Simulation summary

a-HfO2 with a surface OH coverage of 6.7 per nm², H2O adsorbed on a full inhibitor layer of trichloro(propyl)silane (bound by Si(nPr)Cl3 + H* → SiC3H7Cl2* + HCl; 2.5 per nm²), 1.19 nm² cell; ωB97M-V//r²SCAN+rVV10 (remark: r2SCAN+rVV10 missed its lab check on layers' densities and losses; one patch of a glass that a learned potential made); adsorption energy of the intact molecule, negative when bound: -0.80 eV
a-TiO2 with a surface OH coverage of 4.1 per nm², butylphosphonic acid adsorbed, 1.46 nm² cell; r²SCAN+rVV10 (remark: not checked against measurements; one patch of a glass that a learned potential made); adsorption energy of the intact molecule, negative when bound: -2.20 eV
a-SiO2 with a surface OH coverage of 4.1 per nm², bis(ethylcyclopentadienyl)ruthenium adsorbed on a full inhibitor layer of acetic acid (bound by AcOH + OH* → C2H3O2* + H2O; 3.4 per nm²), less one molecule per cell,, 1.45 nm² cell; rev-vdW-DF2//r²SCAN+rVV10 (remark: not checked against measurements; one patch of a glass that a learned potential made; the slab has a lower form); adsorption energy of the intact molecule, negative when bound: -0.69 eV
OH-terminated a-WO3 (4.1 OH/nm²) as a model for tungsten native oxide, MoOCl4 adsorbed, 1.46 nm² cell; r²SCAN+rVV10 (remark: not checked against measurements; one patch of a glass that a learned potential made); adsorption energy of the intact molecule, negative when bound: -0.98 eV
amorphous Al2O3 with 7.2 OH per nm², carrying the product of MoCl5 → MoCl4* + Cl* (with one of the surface's O pulled off it and onto the Mo in the product's settled form, so that the unit has no bond to the surface), H2 adsorbed, 1.11 nm² cell; HSE06-D3(BJ)//r²SCAN+rVV10 (remark: not checked against measurements; one patch of a glass that a learned potential made; the precursor's own reaction is doubtful; the slab has a lower form); adsorption energy of the intact molecule, negative when bound: -0.08 eV
clean Ru(0001), (2,4-dimethylpentadienyl)(ethylcyclopentadienyl)ruthenium adsorbed on a full inhibitor layer of (dimethylamino)trimethylsilane (bound by SiMe3(NMe2) → SiC5H14N* + ½ H2; 1.9 per nm²), less one molecule per cell,, 1.57 nm² cell; optB88-vdW//r²SCAN+rVV10 (remark: not checked against measurements); adsorption energy of the intact molecule, negative when bound: -1.32 eV
clean Pt(111), MoCl5 adsorbed on a full inhibitor layer of (dimethylamino)trimethylsilane (bound by SiMe3(NMe2) → SiC5H14N* + ½ H2; 1.8 per nm²), less one molecule per cell,, 1.67 nm² cell; optB88-vdW//r²SCAN+rVV10 (remark: not checked against measurements; its electronic state is in doubt); adsorption energy of the intact molecule, negative when bound: -3.01 eV
native oxide of molybdenum, modeled as amorphous MoO3 with 4.1 OH per nm², MoCl5 adsorbed on a full inhibitor layer of aniline (bound by aniline + OH* → C6H6N* + H2O; 2.7 per nm²), less one molecule per cell,, 1.46 nm² cell; rev-vdW-DF2//r²SCAN+rVV10 (remark: not checked against measurements; one patch of a glass that a learned potential made); adsorption energy of the intact molecule, negative when bound: -1.66 eV
clean W(110), trimethylaluminium adsorbed, 1.13 nm² cell; rev-vdW-DF2//r²SCAN+rVV10 (remark: this method missed its lab check on desorption); adsorption energy of the intact molecule, negative when bound: -1.84 eV
non-crystalline Si3N4 with 4.3 surface NH2 and 4.3 surface NH per square nanometer, tricarbonyl(trimethylenemethane)ruthenium adsorbed on a full inhibitor layer of benzotriazole (bound by benzotriazole + NH2* → C6H4N3* + NH3; 3.4 per nm²), less one molecule per cell,, 1.16 nm² cell; r²SCAN+rVV10 (remark: not checked against measurements; one patch of a glass that a learned potential made; the slab has a lower form); adsorption energy of the intact molecule, negative when bound: -0.74 eV
disordered RuO2 on Ru(0001) with an OH density of 3.8 nm⁻² (ruthenium native-oxide model), HfCl4 adsorbed, 1.57 nm² cell; optB88-vdW//r²SCAN+rVV10 (remark: not checked against measurements; includes a change of the surface's moments; its electronic state is in doubt; one patch of a glass that a learned potential made); adsorption energy of the intact molecule, negative when bound: -1.91 eV
unpassivated, adsorbate-free p(2x2) Si(100) with asymmetric surface dimers, GeCl4 adsorbed, 1.18 nm² cell; HSE06-D3(BJ)//r²SCAN+rVV10 (remark: not checked against measurements; a lower, reacted state exists); adsorption energy of the intact molecule, negative when bound: -0.65 eV
clean Cu(111), bis(ethylcyclopentadienyl)ruthenium adsorbed on a full inhibitor layer of butanethiol (bound by BuSH → C4H9S* + ½ H2; 6.1 per nm²), 1.48 nm² cell; rev-vdW-DF2//r²SCAN+rVV10 (remark: not checked against measurements); adsorption energy of the intact molecule, negative when bound: -0.42 eV
Mo(110) + (2×1)-O(3-fold hollow) at θ = 1/2, HfCl4 adsorbed, 1.12 nm² cell; rev-vdW-DF2//r²SCAN+rVV10 (remark: not checked against measurements); adsorption energy of the intact molecule, negative when bound: -2.05 eV
clean C54-TiSi2(001), MoCl5 adsorbed on a full inhibitor layer of butanal (bound by butanal → C4H7O* + H*; 3.8 per nm²), less one molecule per cell,, 1.57 nm² cell; rev-vdW-DF2//r²SCAN+rVV10 (remark: not checked against measurements; a better pose may have been missed; the slab has a lower form); adsorption energy of the intact molecule, negative when bound: -1.67 eV
unpassivated, adsorbate-free p(2x2) Ge(100) with asymmetric surface dimers, B2H6 adsorbed, 1.28 nm² cell; HSE06-D3(BJ)//r²SCAN+rVV10 (remark: not checked against measurements); adsorption energy of the intact molecule, negative when bound: -0.46 eV
hydroxylated monoclinic ZrO2(-111), with 4.5 bridging OH per nm², HfCl4 adsorbed on a full inhibitor layer of acetylacetone (enol) (bound by Hacac + OH* → C5H7O2* + H2O; 3.0 per nm²), less one molecule per cell,, 1.33 nm² cell; optB88-vdW//r²SCAN+rVV10 (remark: not checked against measurements; the reference layer relaxed to a lower form); adsorption energy of the intact molecule, negative when bound: -1.99 eV